At the GW (G0W0 from PBE) level, Al3PAsSb (space group Cm, #8) shows a calculated lowest direct bandgap of 1.482 eV.